Calculated properties

SevenNet-l3i5 (machine-learned potential) run on InGaAs2 [R3], neutral arsenic interstitial, 32-atom supercell, referenced to the pure elements finished: defect formation enthalpy ΔHf = 1.59 eV
HSE06 run on BaIrO3 [C2/c], gadolinium incorporated on the barium sublattice (10-fold site), 1/6 substitution (remark: doubtful: it includes the strain energy of another functional's geometry) finished: substitution energy E_sub = -2.57 eV
HISS run on ThOHCl [R-3m] finished: electron effective mass m* = 2.11 m_e
r2SCAN run on zinc-blende ZnS [F-43m], Ta substituting for Zn, 1 in 27 finished: cell parameter a = 5.407 Å, average bond length at the dopant site (4 nearest neighbors) = 2.413 Å, relative change in mean atomic volume = 0.990 %
r2SCAN run on Mg4Au2Sn [R-3m] finished: average DOS within approximately ±0.4 eV of the Fermi level = 0.308 states/eV per atom
HISS run on Ba2UCuO6 [I4/m] finished: maximum spin magnetic moment on a single atom = 0.776 Bohr magnetons
rVV10 run on Ge3Cl8 [P2_1/c] finished: formation energy from the elements = -0.93 eV per atom
mBEEF run on Mg9LaY2 [R-3m], barium incorporated on the lanthanum sublattice, 1/4 substitution (remark: doubtful: it includes the strain energy of another functional's geometry) finished: substitution energy E_sub = 0.08 eV
LDA run on Cd3Zn2S5 [C2], (100) surface plane, 17.9 Å thin film finished: calculated lowest direct bandgap = 0.911 eV
PBEsol run on Au8AgIn2 [Immm], neutral silver interstitial, 33-atom supercell, referenced to the pure elements finished: defect formation enthalpy ΔHf = 0.06 eV
HSE06 run on LaAu10Ag2 [P-1], neutral silver vacancy (site 2 of 2), 26-atom supercell, referenced to the pure elements (remark: doubtful: it includes the strain energy of another functional's geometry) finished: defect formation enthalpy ΔHf = 0.60 eV
r2SCAN+D3(BJ) run on Hf2ZrTaS8 [C2/m], free-standing 2D crystal, 1L nanosheet finished: cleavage energy = 0.37 J/m^2